Calculated properties

the gas-phase reaction InMe3(NMe3) → InMe3 + NMe3 by ωB97M-V//PBE0-D3(BJ) (remark: this method missed its lab check) -> reaction enthalpy for bond cleavage at 298 K 81.9 kJ mol⁻¹, Gibbs energy change on reaction at 298 K and 1 bar 32 kJ mol⁻¹, Gibbs energy change on reaction at 500 K and 1 bar -1 kJ mol⁻¹, Gibbs energy change on reaction at 700 K and 1 bar -34 kJ mol⁻¹
gas-phase reaction Rh(acac)(C4H6) → Rh(C4H6) + acac, C4H6: butadiene, acac: acetylacetonato by r2SCAN-D4//PBE0-D3(BJ) (remark: not checked against measurements) -> reaction enthalpy for bond cleavage at 298 K 442.8 kJ mol⁻¹
gas-phase reaction SiH2Me2 → SiH2Me + Me by ωB97M-V//PBE0-D3(BJ) -> reaction enthalpy for bond cleavage at 298 K 383.7 kJ mol⁻¹, Gibbs energy change on reaction at 298 K and 1 bar 334 kJ mol⁻¹, Gibbs energy change on reaction at 500 K and 1 bar 300 kJ mol⁻¹, Gibbs energy change on reaction at 700 K and 1 bar 267 kJ mol⁻¹
gas-phase reaction SiF3(NEtMe) → SiF3 + NEtMe by ωB97M(2)//PBE0-D3(BJ) (remark: not checked against measurements) -> reaction enthalpy for bond cleavage at 298 K 443.4 kJ mol⁻¹
gas-phase reaction HfCl4(AsH3) → HfCl4 + AsH3 by PBE0-D3(BJ) (remark: not checked against measurements) -> reaction enthalpy for bond cleavage at 298 K 31.9 kJ mol⁻¹, reaction entropy change at 298 K, 1 bar 133 J/(mol K)
the gas-phase reaction In(CH2Ph)Cl2 → InCl2 + CH2Ph by CCSD(T)//PBE0-D3(BJ) (remark: not checked against measurements) -> reaction enthalpy for bond cleavage at 298 K 212.5 kJ mol⁻¹
gas-phase reaction Ga(NHMe)3 → Ga(NHMe)2 + NHMe by CCSD(T)//PBE0-D3(BJ) (remark: not checked against measurements) -> reaction enthalpy for bond cleavage at 298 K 347.2 kJ mol⁻¹
gas-phase reaction WF5(OMe) → WF5 + OMe by ωB97M-V//PBE0-D3(BJ) (remark: not checked against measurements; unsure, as CCSD(T) disagrees) -> reaction enthalpy for bond cleavage at 298 K 358.6 kJ mol⁻¹, Gibbs energy change on reaction at 298 K and 1 bar 304 kJ mol⁻¹, Gibbs energy change on reaction at 500 K and 1 bar 266 kJ mol⁻¹, Gibbs energy change on reaction at 700 K and 1 bar 228 kJ mol⁻¹
gas-phase reaction B(NMe2)2(OH) → B(NMe2)2 + OH by ωB97M(2)//PBE0-D3(BJ) (remark: not checked against measurements) -> reaction enthalpy for bond cleavage at 298 K 590.6 kJ mol⁻¹
gas-phase reaction SnCl(NH2)3 → SnCl(NH2)2 + NH2 by ωB97M-V//PBE0-D3(BJ) (remark: not checked against measurements) -> reaction enthalpy for bond cleavage at 298 K 306.1 kJ mol⁻¹, Gibbs energy change on reaction at 298 K and 1 bar 255 kJ mol⁻¹, Gibbs energy change on reaction at 500 K and 1 bar 219 kJ mol⁻¹, Gibbs energy change on reaction at 700 K and 1 bar 185 kJ mol⁻¹
gas-phase reaction BiH2(OtBu) → BiH2 + OtBu by PBE0-D3(BJ) (remark: not checked against measurements) -> reaction enthalpy for bond cleavage at 298 K 218.4 kJ mol⁻¹, reaction entropy change at 298 K, 1 bar 164 J/(mol K)
gas-phase reaction Si(NMe2)3(iPr-amd) → Si(NMe2)3 + iPr-amd, iPr-amd: N,N'-diisopropylacetamidinato by r2SCAN-D4//PBE0-D3(BJ) (remark: not checked against measurements) -> reaction enthalpy for bond cleavage at 298 K 361.8 kJ mol⁻¹
gas-phase reaction ZrF(OMe)3 → Zr(OMe)3 + F by r2SCAN-D4//PBE0-D3(BJ) (remark: not checked against measurements) -> reaction enthalpy for bond cleavage at 298 K 641.6 kJ mol⁻¹
gas-phase reaction Cu(acac)(NCMe) → Cu(acac) + MeCN, NCMe: acetonitrile, acac: acetylacetonato by PBE0-D3(BJ) (remark: this method missed its lab check) -> reaction enthalpy for bond cleavage at 298 K 118.6 kJ mol⁻¹, reaction entropy change at 298 K, 1 bar 118 J/(mol K)
gas-phase reaction Cu(acac)(C2H4) → Cu(acac) + C2H4, acac: acetylacetonato by ωB97M-V//PBE0-D3(BJ) (remark: this method missed its lab check) -> reaction enthalpy for bond cleavage at 298 K 146.2 kJ mol⁻¹, Gibbs energy change on reaction at 298 K and 1 bar 98 kJ mol⁻¹, Gibbs energy change on reaction at 500 K and 1 bar 65 kJ mol⁻¹, Gibbs energy change on reaction at 700 K and 1 bar 32 kJ mol⁻¹
gas-phase reaction SeMeCl → SeCl + Me by CCSD(T)//PBE0-D3(BJ) -> reaction enthalpy for bond cleavage at 298 K 257.6 kJ mol⁻¹
gas-phase reaction PdMe2(cod) → PdMe2 + cod, cod: 1,5-cyclooctadiene by ωB97M-V//PBE0-D3(BJ) (remark: not checked against measurements) -> reaction enthalpy for bond cleavage at 298 K 160.5 kJ mol⁻¹, Gibbs energy change on reaction at 298 K and 1 bar 100 kJ mol⁻¹, Gibbs energy change on reaction at 500 K and 1 bar 60 kJ mol⁻¹, Gibbs energy change on reaction at 700 K and 1 bar 22 kJ mol⁻¹
gas-phase reaction La(NEt2)3 → La(NEt2)2 + NEt2 by PBE0-D3(BJ) (remark: not checked against measurements) -> reaction enthalpy for bond cleavage at 298 K 321.1 kJ mol⁻¹, reaction entropy change at 298 K, 1 bar 200 J/(mol K)
gas-phase reaction TiEt2 → TiEt + Et by CCSD(T)//PBE0-D3(BJ) (remark: a ground state's spin is unsure) -> reaction enthalpy for bond cleavage at 298 K 259.8 kJ mol⁻¹
gas-phase reaction Si(iBu)F3 → SiF3 + iBu by CCSD(T)//PBE0-D3(BJ) -> reaction enthalpy for bond cleavage at 298 K 412.2 kJ mol⁻¹
gas-phase reaction ZrF(NMe2)3 → Zr(NMe2)3 + F by PBE0-D3(BJ) (remark: not checked against measurements) -> reaction enthalpy for bond cleavage at 298 K 643.1 kJ mol⁻¹, reaction entropy change at 298 K, 1 bar 132 J/(mol K)
gas-phase reaction TaF4(NCO) → TaF4 + NCO by ωB97M-V//PBE0-D3(BJ) (remark: not checked against measurements) -> reaction enthalpy for bond cleavage at 298 K 431.6 kJ mol⁻¹, Gibbs energy change on reaction at 298 K and 1 bar 382 kJ mol⁻¹, Gibbs energy change on reaction at 500 K and 1 bar 346 kJ mol⁻¹, Gibbs energy change on reaction at 700 K and 1 bar 311 kJ mol⁻¹
gas-phase reaction ScCl3(NH2Me) → ScCl3 + MeNH2 by PBE0-D3(BJ) (remark: not checked against measurements) -> reaction enthalpy for bond cleavage at 298 K 165.5 kJ mol⁻¹, reaction entropy change at 298 K, 1 bar 149 J/(mol K)
the gas-phase reaction Ga(OMe) → Ga + OMe by ωB97M-V//PBE0-D3(BJ) (remark: not checked against measurements) -> reaction enthalpy for bond cleavage at 298 K 388.8 kJ mol⁻¹, Gibbs energy change on reaction at 298 K and 1 bar 357 kJ mol⁻¹, Gibbs energy change on reaction at 500 K and 1 bar 334 kJ mol⁻¹, Gibbs energy change on reaction at 700 K and 1 bar 309 kJ mol⁻¹